DFT results

HSE run on HfZrW₄Mo₂C₆ (space group Pm) finished: energy of formation = -0.28 eV/atom
DFT-LDA run on Ta₂Nb₂CN₃ (space group Cm), -3% uniaxial strain parallel to [100] finished: density of states within about 0.2 eV of the Fermi level = 0.321 states/eV per atom
rev-vdW-DF2 run on Tl2SnF2Cl4 (space group C2/m) finished: energy of formation = -1.55 eV/atom
MN15-L run on NbIrPb (space group F-43m) finished: mean electron mass = 0.22 m_e